DFT results

the initial complex formed between Ta(OH)3F2 and H2O in the gas phase before protolytic cleavage to Ta(OH)4F and HF (spin multiplicity 1) was studied in ωB97X-D3(BJ), where its H-F distance (bond that the reaction forms) equals 2.33 Å and its H-F Mayer bond order (bond that the reaction forms) equals 0.00.
Within ωB97X-D3(BJ), the initial complex formed between Ru(CH3O)F4 and CH3OH in the gas phase before protolytic cleavage to Ru(CH3O)2F3 and HF (quartet electronic state) is found to have a H-F distance (bond that the reaction forms) of 2.35 Å and a H-F Mayer bond order (bond that the reaction forms) of 0.00.
Within ωB97X-D3(BJ), the AlCl2F + HCl → AlCl3 + HF TS (protolysis, gas phase) (on the singlet potential energy surface) is found to have a H-F distance (forming bond) of 1.24 Å and a H-F Mayer bond order (forming bond) of 0.34.
Within ωB97X-D3(BJ), the product complex of the gas-phase protolysis Mo(OH)F5 + H2O → Mo(OH)2F4 + HF (singlet) is found to have a H-F distance (bond that the reaction forms) of 0.97 Å and a H-F Mayer bond order (bond that the reaction forms) of 0.84.
Within ωB97X-D3(BJ), the homogeneous gas reaction OsO4 + HF → OsO3(OH)F (addition route) is found to have a H-F distance (broken bond, in the product) of 1.94 Å, a H-F Mayer bond order (broken bond, in the product) of 0.03, a Os-F distance (new bond in the product) of 1.95 Å, a Os-F Mayer bond order (new bond in the product) of 0.70, a H-O distance (new bond in the product) of 0.97 Å and a H-O Mayer bond order (new bond in the product) of 0.94.
the product complex of the gas-phase protolysis ReF6 + CH3CH(CH3)OH → Re(CH3CH(CH3)O)F5 + HF (doublet) was studied in ωB97X-D3(BJ), where its H-F distance (bond that the reaction forms) equals 0.94 Å and its H-F Mayer bond order (bond that the reaction forms) equals 0.92.
the gas-phase addition RuO4 + HF → RuO3(OH)F was studied in ωB97X-D3(BJ) (remark: a species has a lower, rearranged form), where its H-F distance (broken bond, in the product) equals 1.86 Å, its H-F Mayer bond order (broken bond, in the product) equals 0.03, its Ru-F distance (new bond in the product) equals 1.95 Å, its Ru-F Mayer bond order (new bond in the product) equals 0.70, its H-O distance (new bond in the product) equals 0.98 Å and its H-O Mayer bond order (new bond in the product) equals 0.93.